Computed values

Pt5Se9Te [P1], Nb_Pt defect (site 5 of 5), substituted fraction x = 1/10 by PBEsol (remark: doubtful: it includes the strain energy of another functional's geometry) → energy of substitution -0.18 eV
Hf3FePt12 [P4/mmm], Zr substituting for Hf (site 1 of 2), 1 in 6 by r2SCAN → energy of substitution 0.15 eV
Zn2PBr [P-4m2], S_Br defect, substituted fraction x = 1/8 by PET-OMat-S (machine-learned potential) → energy of substitution 0.17 eV
ZrTi2N4 [Cmcm], Ta substituting for Ti, 1 in 12 by r2SCAN → energy of substitution -0.07 eV
In3Ga3SeTe5 [Cm], Al substituting for Ga (site 2 of 3), 1 in 9 by HSE06+D3(BJ) → energy of substitution -0.14 eV
Cu2ZnGeTe4 [I-4], Ag substituting for Zn, 1 in 5 by HSE06 (remark: doubtful: it includes the strain energy of another functional's geometry) → energy of substitution 1.19 eV
Cu6MnO8 [I4/mmm], Bi_Cu defect, substituted fraction x = 1/12 by r2SCAN → energy of substitution 0.08 eV
Sr2AuGa4Ge3 [P-4m2], Hg_Au defect, substituted fraction x = 1/4 by PBEsol → energy of substitution 0.54 eV